Computed values

V6CrAl (Amm2) | r2SCAN | hydrostatic bulk modulus: 139 GPa
LaAuS₂ (C2/m, monoclinic) | r2SCAN+rVV10 | hydrostatic bulk modulus: 30.4 GPa
MgZnGe₂O₆ (C2/c, monoclinic) | r2SCAN | hydrostatic bulk modulus: 96.3 GPa
Ag3CuS2 (I41/a) | r2SCAN | hydrostatic bulk modulus: 36.6 GPa
Sc₂V₃Si₄ (P4₁2₁2, tetragonal) | r2SCAN | hydrostatic bulk modulus: 145 GPa
InW3O9 (P6mm) | r2SCAN+U | hydrostatic bulk modulus: 190 GPa
Pb₉(ClO₄)₂F₁₆ (R3̄, rhombohedral) | r2SCAN+rVV10 | hydrostatic bulk modulus: 47.1 GPa
Sr₃W₂O₉ (C2/c, monoclinic) | r2SCAN | hydrostatic bulk modulus: 106 GPa
In₂HfF₆ (P3̄m1, trigonal) | r2SCAN+rVV10 | hydrostatic bulk modulus: 16.6 GPa
Sc₄Ir₃Ga (P4/mmm, tetragonal) | r2SCAN | hydrostatic bulk modulus: 150 GPa
InNb₃O₉ (P2₁, monoclinic) | r2SCAN | hydrostatic bulk modulus: 92.2 GPa
CsCl-type BaTe | r2SCAN+rVV10 | hydrostatic bulk modulus: 36.4 GPa; vs experiment: bulk modulus 27.5 GPa (8-coordinate, high-pressure phase)
Na2DyWO4(PO4) (Ibca) | r2SCAN | hydrostatic bulk modulus: 64.9 GPa
Y₉In₃N₂ (P3̄m1, trigonal) | r2SCAN | hydrostatic bulk modulus: 71.6 GPa